First-principles data

PET-OMAD-S (machine-learned potential) gives MgCuSn2Sb4 in No. 82 (remark: without LO-TO splitting) a highest zone-center phonon frequency of 272 cm-1.